SnZn₁₆Si₁₅N₃₂ (space group No. 1), start: r²SCAN, carriers: electrons by G0W0@r2SCAN → minimum eigenvalue of the G0W0 electron effective mass tensor 0.31 m₀, maximum eigenvalue of the G0W0 electron effective mass tensor 0.35 m₀, DOS mass of electrons mde from G0W0 quasiparticle bands 0.32 m₀, assured G0W0 electron DOS effective mass 0.32 m₀, G0W0 Fermi surface complexity factor for electrons 1, assured G₀W₀ conduction-band complexity factor 1
ZrLu₂CaTe₆ (space group No. 12), start: r²SCAN, carriers: electrons by G0W0@r2SCAN → minimum eigenvalue of the G0W0 electron effective mass tensor 0.38 m₀, maximum eigenvalue of the G0W0 electron effective mass tensor 0.82 m₀, assured G0W0 electron DOS effective mass 0.69 m₀, G0W0 Fermi surface complexity factor for electrons 2.8, assured G₀W₀ conduction-band complexity factor 1.6